Calculated properties

According to DFT-PBEsol, Y2Au2SiGe (Cm) (remark: doubtful: the average over energy may be far from the value at the Fermi level itself, and can even change the other way) has a density of states N(E) averaged over approximately EF ± 0.4 eV of 0.410 states/eV per atom. At the DFT (LDA) level, a neutral Sn-on-Ta antisite in TaSnS2Se2 (P-3m1) (24-atom cell) shows a density of states N(E) averaged over approximately EF ± 0.4 eV of 0.262 states/eV per atom.